First-principles data

We ran DFT-HSE06 on AsTeY (P4/nmm) (at 4.5 GPa) and found that its calculated band gap is 0.0 eV. When Hg5Mg2S7 (R3m) is calculated with DFT-PBEsol (remark: doubtful: the gap is so narrow that the bands may be crossed or inverted), the calculated band gap is 0.1 eV.